Simulation summary

pristine W(110), reaction AlCl3 → AlCl2* + Cl* at a full inhibitor layer of butanethiol (bound by BuSH → C4H9S* + ½ H2; 6.1 per nm²), 1.48 nm² supercell, gas pressure 10 Pa
functional: transition-state theory on optB88-vdW//r2SCAN+rVV10
remark: not checked against measurements; from a constrained structure, not a true saddle; the inhibitors move aside, over an unknown barrier; the top may be a constrained point on the way into the layer; with estimated vibrations
Arrhenius activation energy for reaction from the adsorbed state (250 °C): 3.05 eV
log10 of the rate constant from the adsorbed state in s⁻¹ at 250 °C: -16.6
common logarithm of the rate coefficient for the reverse process (per second) at 250 °C: -5.5
log10 of the reaction probability at 250 °C: -29.0